| Crystal | Case | Method | Remark | Result |
|---|---|---|---|---|
| Pca2_1 HfO₂ (001) slab in vacuum (3 cation layers) | polar axis along c, clean surfaces | r2SCAN+rVV10 | not checked against measurements; it may have no barrier to the lower form; only metastable | average bond length of 2-fold coordinated O at the negative polar surface 1.95 Å; mean Bader charge on O atoms coordinated to 2 cations on the negatively poled surface -1.19 e; average bond length of 3-fold coordinated O at the negative polar surface 2.17 Å; mean Bader charge on O atoms coordinated to 3 cations on the negatively poled surface -1.33 e |
| Pca2_1 Hf₀.₅Zr₀.₅O₂ (001) slab in vacuum (12 cation layers) | [001] polar axis, Hf and Zr on alternating atomic planes, pristine surfaces identified by the unrelaxed slab's polarization | r2SCAN+rVV10 | not checked against measurements; the film left that phase as it relaxed, and what it became depends on the search | average bond length of 2-fold coordinated O at the negative polar surface 2.03 Å; mean Bader charge on O atoms coordinated to 2 cations on the negatively poled surface -1.27 e; average bond length of 3-fold coordinated O at the negative polar surface 2.05 Å; mean Bader charge on O atoms coordinated to 3 cations on the negatively poled surface -1.28 e; average bond length of 4-fold coordinated O at the negative polar surface 2.25 Å; mean Bader charge on O atoms coordinated to 4 cations on the negatively poled surface -1.37 e |
| freestanding (001)-oriented tetragonal ZrO₂ (P42/nmc) thin film with a thickness of 6 cation layers | Miller indices referred to a 3.6 × 3.6 × 5.2 Å cell, under +3% biaxial strain, clean surfaces, symmetry-constrained | r2SCAN+rVV10 | not checked against measurements; keeps its phase only while its symmetry is held | average metal–oxygen bond distance for surface O bonded to 2 cations 2.06 Å; ⟨q_Bader⟩ of surface O_2c -1.27 e; average metal–oxygen bond distance for surface O bonded to 4 cations 2.29 Å; ⟨q_Bader⟩ of surface O_4c -1.35 e |